| formula | system | functional | remark | result |
|---|---|---|---|---|
| pristine W(110) | band of the C-H stretch of CH bonded to two C and W (the highest in wavenumber of 3 such; 2 modes per cell) at the reacting site after the step aniline → NHPh* + H* (aniline dissociates at a bond to H), supercell cross-section 1.1 nm² | r2SCAN+rVV10 | such values missed their lab check in r2SCAN+rVV10; the product may have lower forms | harmonic band position averaged over modes with intensities as weights 3154 cm-1; anharmonic vibrational frequency in the Morse approximation 3022 cm-1; harmonic frequency with H replaced by D 2326 cm-1 |
| N_O point defect close to the interface of amorphous SiO2 on amorphous InGaZnO4 | 0.8 Å from interface 1 in a-InGaZnO4, coordinated by 1 Ga, 1 In and 1 Si | HSE06 | one site in one model; a metastable level; the glass itself may hold the carrier; this method missed its lab check | Et − Ev (0/-1), a-InGaZnO4 2.18 eV; EC − Et (0/-1, a-InGaZnO4) 0.44 eV; Et − Ev (0/-1), a-SiO2 2.56 eV; EC − Et (0/-1, a-SiO2) 4.91 eV |
| aqueous conversion of [La(C6H5O2)(H2O)8]²⁺ (tricapped trigonal prismatic, singlet, ligand bound by 1 phenolic O, protonated at phenolic O) to [La(C6H5O2)(H2O)6]²⁺ (dodecahedral, singlet, ligand bound by 1 phenolic O and 1 phenolic OH, protonated at coordinated phenolic O) | balanced by liquid water; ligand, in any protonation state: catecholate | r2SCAN-D4/SMD//B3LYP-D4 with no outer waters | not checked against measurements | standard Gibbs energy difference (products − reactants) at 25 °C -15.4 kJ mol⁻¹ |
| m-hafnium(IV) oxide | nitrogen substitutional on oxygen paired with an indium substitutional on hafnium, charge +1, spin 1/2, on the O site with 3 Hf at a mean 2.08 Å, about C1 symmetry, nucleus: Hf with 7 O at 2.03 to 2.24 Å, 3.08 Å from the atom with the most spin | PBEsol on HSE06 geometries | - | ∫(ρ↑ − ρ↓) dV over the atom's Voronoi cell 0.012 electrons |